compound  symmetry  system  method  a [Å]  unit-cell parameter b [Å]  unit cell dimension c [Å]  calculated density [g/cm^3]  ⟨dNN⟩ [Å]  smallest first-neighbour distance of silicon [Å]
ordered Sn₁.₅Si₁.₅N₄  C2  +1% uniaxial deformation along [001]  hybrid DFT (HSE06)  9.713  6.993  6.821  5.454  1.796  1.703